Calculated properties

crystal	symmetry	case	functional	remark	result	measured
hexagonal Li₂AuAgSn₂	P6̄m2, No. 187	+1% biaxial strain in the (0001) plane	rSCAN	-	DOS within ~0.2 eV of EF 0.255 states/eV per atom	-
trigonal YLuO₃	P3m1, No. 156	+3% biaxial strain in the (0001) plane	PBE	without LO-TO splitting	highest Γ-point phonon frequency 480 cm-1	-
rhombohedral LiAlSn₂O₆	R3, No. 146	-	r²SCAN	doubtful	directionally averaged hole effective mass (harmonic mean) 1.874 m₀	-
orthorhombic ordered In₀.₈Ga₀.₂Sb	Imm2, No. 44	-1.2% uniaxial strain along [001]	PBE	-	mean atomic volume 35.0 Å3/atom	-
germanium(II) selenide	-	isolated sheet	optB88-vdW	doubtful: it relaxed to a cell whose proportions differ from the given one's by over 8%	lowest optical phonon frequency at Γ (imaginary shown as negative) 62.33 cm-1	-
monoclinic Co₂Ag₂Al₃	Cm, No. 8	-2% uniaxial strain along [001]	PET-OMat-S (machine-learned potential)	-	mean atomic volume 14.6 Å3/atom	-
trigonal Cd₃SeTe₂	P3m1, No. 156	-1% uniaxial strain along [0001]	bond-order (force field)	-	strain energy per atom 0.537 meV per atom; uniaxial stress (+ tensile, − compressive) -0.552 GPa	-
HgS	P63mc	started as P63mc (form 1)	PBEsol	-	K0 60 GPa	HgS (cinnabar, P3121): bulk modulus 19.4 GPa (diamond-anvil powder XRD)
rhombohedral TlAg₃O₂	R3̄m, No. 166	at 7.5 GPa	optB86b-vdW	-	DOS within ~0.2 eV of EF 0.051 states/eV per atom	-
rhombohedral zinc tin trioxide	R32, No. 155	at 7.5 GPa	PBEsol	-	directionally averaged hole effective mass (harmonic mean) 1.619 m₀	-
rhombohedral ordered AlP₀.₅As₀.₅	R3m, No. 160	-	PBE	-	electron effective mass 0.32 m₀	-
MgZnAsF	P3m1	at 6 GPa	CHGNet 0.3.0 (machine-learned potential)	-	mean atomic volume 18.7 Å3/atom	-